First-principles data

With DFT-PBEsol, we obtain for Ru3CoNi4 (P2/m) a shortest bond length from Ru to its first coordination sphere of 2.510 Å and a maximum distance from Ru to its first-shell neighbors of 2.576 Å.
With DFT-PBEsol, we obtain for Sr₂ZrRuO₆ (C2/m) a shortest bond length from Ru to its first coordination sphere of 1.973 Å and a maximum distance from Ru to its first-shell neighbors of 1.974 Å.
With DFT-PBE, we obtain for RuCo₂NiSi₈ (C2/m) a shortest bond length from Ru to its first coordination sphere of 2.424 Å and a maximum distance from Ru to its first-shell neighbors of 2.462 Å.
Calculations on Na₄RuPtSb₄ (C2/m) with DFT-r2SCAN yield a shortest bond length from Ru to its first coordination sphere of 2.646 Å and a maximum distance from Ru to its first-shell neighbors of 3.070 Å.
With DFT-PBEsol, we obtain for RuPt₂NiGe₄ (Pm) a shortest bond length from Ru to its first coordination sphere of 2.475 Å and a maximum distance from Ru to its first-shell neighbors of 3.006 Å.
With DFT-r2SCAN, we obtain for HfRu₂NiSi₄ (Pm) a shortest bond length from Ru to its first coordination sphere of 2.437 Å and a maximum distance from Ru to its first-shell neighbors of 3.074 Å.